CH₃CH(CH₃)OH* → CH₃CH(CH₂)OH* + H*, Ru(0001), 1.9 chd nm⁻² precoverage, 1.59 nm² cell, chd: 1,3-cyclohexadiene by r2SCAN+rVV10//rev-vdW-DF2 (remark: the same calculation in rev-vdW-DF2 missed its lab check on clean surfaces' barriers; the clean surface's cell may differ in width) -> energy of the transition state less that on the clean surface, both relative to the gas 0.50 eV